Simulation summary

| Formula | System | Theory | Remark | Result |
|---|---|---|---|---|
| substitutional Ga on an Hf site near the amorphous HfO₂/amorphous InGa₃Zn₂O₈ interface | 1.5 Å into the amorphous HfO2 from interface 2, at a site bonded to 6 O | HSE06 | one site in one model; a metastable level; includes a wider rearrangement of the stack; this method missed its lab check; includes rebonding | vertical transition level relative to the a-InGa₃Zn₂O₈ valence band maximum, q = 0 → -1 2.91 eV; structural relaxation energy after vertical charging, q = 0 to q = -1 1.66 eV; configuration coordinate displacement ΔQ for the 0/-1 transition 16.2 amu^½ Å |
| interstitial oxygen near the interface between amorphous Al₂O₃ and the underlying amorphous InGa₃Zn₂O₈ | 1.9 Å into the amorphous InGa3Zn2O8 from interface 1, bonded to 2 Ga + 1 Zn at charge +1, bonded to 1 Ga + 1 In + 1 Zn at charge -2 | HSE06 | one site in one model; a metastable level; includes a wider rearrangement of the stack; the defect moves or rebonds away from this site; not converged with the cell's size; its depth differs with its charge; this method missed its lab check; includes rebonding | vertical transition level relative to the a-InGa₃Zn₂O₈ valence band maximum, q = -1 → -2 3.41 eV; structural relaxation energy after vertical charging, q = -1 to q = -2 2.39 eV; configuration coordinate displacement ΔQ for the -1/-2 transition 26.9 amu^½ Å |